Calculated properties

## Ba4Sb2Se (I-42d), (001) surface
r²SCAN+rVV10 results
remark: may be polar
surface energy: 0.7 J/m²

## Ti₄Mn₆AlGe (R3̄m)
DFT (r2SCAN) results
bulk modulus K: 85 GPa